Calculated properties

transition state of the gas-phase silylation Ir(hfac)(CO)2 + SiH4 → Ir(SiH3)(CO)2 + Hhfac, singlet path, step 1 of 2; Hhfac: hexafluoroacetylacetone (enol), hfac: hexafluoroacetylacetonate by ωB97X-D3(BJ) → modulus of the imaginary frequency ω‡ 163 1/cm, length of the additional Ir-H bond between the two reactants 1.90 angstrom, Mayer bond order of the additional Ir–H bond between the two reactants 0.22, net charge of the first reactant fragment from Hirshfeld population analysis -0.02 e
transition state for the gas-phase protolysis reaction Nb(OH)Cl4 + H2O → Nb(OH)2Cl3 + HCl, singlet path by ωB97X-D3(BJ) → modulus of the imaginary frequency ω‡ 510 1/cm, net charge of the first reactant fragment from Hirshfeld population analysis 0.03 e
transition state of the gas-phase protolysis RuCp2 + PH3 → Ru(PH2)Cp + CpH, singlet path by ωB97X-D3(BJ) → modulus of the imaginary frequency ω‡ 1378 1/cm, net charge of the first reactant fragment from Hirshfeld population analysis 0.03 e
transition state for the gas-phase protolysis reaction WF5I + HI → WF4I2 + HF, singlet path by ωB97X-D3(BJ) → modulus of the imaginary frequency ω‡ 766 1/cm, net charge of the first reactant fragment from Hirshfeld population analysis -0.07 e